Calculations on the Zr<sub>Ti</sub> defect (next to 6 N) in TiMoCN (#164) (1 in 8) with PBEsol yield a mean density of states in a window of roughly ±0.4 eV centred on E<sub>F</sub> of 0.451 states/eV per atom.
Calculations on ZnB₂CrO₆ (R-3, rhombohedral) with r2SCAN+rVV10 (remark: doubtful: the average over energy may be far from the value at the Fermi level itself, and can even change the other way) yield a mean density of states in a window of roughly ±0.4 eV centred on E<sub>F</sub> of 0.200 states/eV per atom and a spin polarization near the Fermi level of 99.19 %.
Calculations on Ir2Ni2Cu2AlGa5 (I4mm) with PBEsol yield a mean density of states in a window of roughly ±0.4 eV centred on E<sub>F</sub> of 0.316 states/eV per atom and a ΔE<sub>mix</sub> vs. P4mm IrNiCuAl<sub>3</sub> and P4mm IrNiCuGa<sub>3</sub> of 18.71 meV per atom.
Calculations on Sc<sub>2</sub>AgAl<sub>2</sub> (#127) with PBEsol yield a mean density of states in a window of roughly ±0.4 eV centred on E<sub>F</sub> of 0.718 states/eV per atom.
With r2SCAN-L, we obtain for the Ru<sub>Zr</sub> (q = 0) defect in ZrRuPdGa (#119) (32-atom cell) a mean density of states in a window of roughly ±0.4 eV centred on E<sub>F</sub> of 0.471 states/eV per atom.
With r2SCAN+SOC, we obtain for the V<sub>N</sub> (q = 0) defect (next to 2 Hf and 4 Ti) in HfTi<sub>4</sub>C<sub>2</sub>N<sub>3</sub> (#12) (30-atom cell) a mean density of states in a window of roughly ±0.4 eV centred on E<sub>F</sub> of 0.315 states/eV per atom.
Calculations on SrCo<sub>2</sub>GeP (#107) with r²SCAN yield a mean density of states in a window of roughly ±0.4 eV centred on E<sub>F</sub> of 0.548 states/eV per atom.
Calculations on Nb<sub>5</sub>S<sub>2</sub> (#139) with BEEF-vdW yield a mean density of states in a window of roughly ±0.4 eV centred on E<sub>F</sub> of 0.715 states/eV per atom.
Calculations on the Cd<sub>In</sub> defect (site 1 of 2) in Zr<sub>5</sub>AgIn<sub>4</sub> (#123) (1 in 16) with SOGGA11 yield a mean density of states in a window of roughly ±0.4 eV centred on E<sub>F</sub> of 0.691 states/eV per atom.
With HSE06, we obtain for Ta<sub>16</sub>V<sub>2</sub>N<sub>9</sub> (#8) (far pair) a mean density of states in a window of roughly ±0.4 eV centred on E<sub>F</sub> of 0.300 states/eV per atom.
Calculations on the Co<sub>Ir</sub> defect in Ba<sub>2</sub>Ir<sub>3</sub>O<sub>9</sub> (#197) (1 in 6) with PBEsol+U yield a mean density of states in a window of roughly ±0.4 eV centred on E<sub>F</sub> of 0.623 states/eV per atom, a spin polarization near the Fermi level of 10.52 %, a net spin magnetic moment per cell of 1.328 μB and a largest atomic spin magnetic moment of 2.787 μB.
Calculations on BaSr<sub>2</sub>Mg (#12) with r²SCAN yield a mean density of states in a window of roughly ±0.4 eV centred on E<sub>F</sub> of 1.105 states/eV per atom.
Calculations on LaNiSiN (#129) with SCAN+rVV10 yield a mean density of states in a window of roughly ±0.4 eV centred on E<sub>F</sub> of 0.434 states/eV per atom.
Calculations on the Al<sub>Zn</sub> defect in BaPtZn (#194) (1 in 12) with optB88-vdW yield a mean density of states in a window of roughly ±0.4 eV centred on E<sub>F</sub> of 0.470 states/eV per atom.
With OFR2, we obtain for Ge substituting for Nb in cubic perovskite BaNbO3 (Pm-3m) (12.5% Ge) a mean density of states in a window of roughly ±0.4 eV centred on E<sub>F</sub> of 0.276 states/eV per atom.
With PBEsol, we obtain for the Tl<sub>In</sub> defect in In<sub>2</sub>CuMnS<sub>4</sub> (#121) (1 in 8) a mean density of states in a window of roughly ±0.4 eV centred on E<sub>F</sub> of 0.297 states/eV per atom, a spin polarization near the Fermi level of -56.71 %, a net spin magnetic moment per cell of 18.44 μB and a largest atomic spin magnetic moment of 3.849 μB.